| compound | space group | case | method | remark | result |
|---|---|---|---|---|---|
| Ni2Si | Pnma | interstitial O next to a vacancy of Ni, vacancy on the 4c Ni site whose nearest neighbor is Si at 2.32 Å | GGA-PBEsol | not checked against measurements | formation energy relative to that of O's most stable site (extreme Ni-rich limit, where a native defect costs no energy) 0.36 eV; formation energy relative to that of O's most stable site (extreme Si-rich limit, where a native defect costs no energy) 0.00 eV; formation energy relative to that of O's most stable site (chemical potentials midway between their two extremes) 0.00 eV |
| Pt2Al3 | P-3m1, no. 164 | vacancy-O pair (V_Al–O_i), Al(2d) vacancy | r2SCAN meta-GGA | not checked against measurements; a lower pair with a displaced host atom isn't counted; only metastable, as the same atoms are lower as a pair | formation energy relative to that of O's most stable site (extreme Pt-rich limit, where a native defect costs no energy) 0.90 eV; formation energy relative to that of O's most stable site (extreme Al-rich limit, where a native defect costs no energy) 4.62 eV; formation energy relative to that of O's most stable site (chemical potentials midway between their two extremes) 2.45 eV |
| ScSi | Cmcm, no. 63 | vacancy-O pair (V_Sc–O_i), in a hole beside the vacant site | r2SCAN meta-GGA | not checked against measurements | formation energy relative to that of O's most stable site (extreme Sc-rich limit, where a native defect costs no energy) 5.73 eV; formation energy relative to that of O's most stable site (extreme Si-rich limit, where a native defect costs no energy) 0.74 eV; formation energy relative to that of O's most stable site (chemical potentials midway between their two extremes) 2.54 eV |
| Al3Ni | Pnma, no. 62 | vacancy-O pair (V_Ni–O_i) | GGA-PBEsol | not checked against measurements; a lower pair with a displaced host atom isn't counted | formation energy relative to that of O's most stable site (extreme Al-rich limit, where a native defect costs no energy) 0.00 eV; formation energy relative to that of O's most stable site (extreme Ni-rich limit, where a native defect costs no energy) 1.05 eV; formation energy relative to that of O's most stable site (chemical potentials midway between their two extremes) 0.13 eV |
| LaSi2 | I41/amd, no. 141 | vacancy-O pair (V_Si–O_i) | r2SCAN meta-GGA | not checked against measurements | formation energy relative to that of O's most stable site (extreme La-rich limit, where a native defect costs no energy) 0.00 eV; formation energy relative to that of O's most stable site (extreme Si-rich limit, where a native defect costs no energy) 1.06 eV; formation energy relative to that of O's most stable site (chemical potentials midway between their two extremes) 0.48 eV |
| Cu3Al | Pmmn, no. 59 | vacancy-O pair (V_Cu–O_i), copper vacancy on 2b, setting with a < b | RPBE | not checked against measurements; a lower pair with a displaced host atom isn't counted | formation energy relative to that of O's most stable site (extreme Cu-rich limit, where a native defect costs no energy) 0.02 eV; formation energy relative to that of O's most stable site (extreme Al-rich limit, where a native defect costs no energy) 0.00 eV; formation energy relative to that of O's most stable site (chemical potentials midway between their two extremes) 0.00 eV |
| Al2Sc | Fd-3m, no. 227 | vacancy-O pair (V_Al–O_i) | r2SCAN meta-GGA | not checked against measurements | formation energy relative to that of O's most stable site (extreme Al-rich limit, where a native defect costs no energy) 1.67 eV; formation energy relative to that of O's most stable site (extreme Sc-rich limit, where a native defect costs no energy) 0.60 eV; formation energy relative to that of O's most stable site (chemical potentials midway between their two extremes) 1.14 eV |
| CuAl2 | I4/mcm, no. 140 | vacancy-O pair (V_Al–O_i) | GGA-PBEsol | not checked against measurements | formation energy relative to that of O's most stable site (extreme Cu-rich limit, where a native defect costs no energy) 0.91 eV; formation energy relative to that of O's most stable site (extreme Al-rich limit, where a native defect costs no energy) 1.36 eV; formation energy relative to that of O's most stable site (chemical potentials midway between their two extremes) 1.14 eV |
| AuAl | P21/m, no. 11 | vacancy-O pair (V_Al–O_i), V_Al on 2e, nearest neighbor of the site Au at 2.61 Å, monoclinic β = 92° | r2SCAN meta-GGA | not checked against measurements; a lower pair with a displaced host atom isn't counted; only metastable, as the same atoms are lower as a pair | formation energy relative to that of O's most stable site (extreme Au-rich limit, where a native defect costs no energy) 1.25 eV; formation energy relative to that of O's most stable site (extreme Al-rich limit, where a native defect costs no energy) 3.18 eV; formation energy relative to that of O's most stable site (chemical potentials midway between their two extremes) 2.21 eV |